DFT-LDA run on AgAuInBSe₄ in I-4, no. 82 (remark: doubtful: it includes the strain energy of another functional's geometry) finished: ΔH_mix relative to Ag₂InBSe₄ (I-4) and Au₂InBSe₄ (I-4) = -8.682 meV atom⁻¹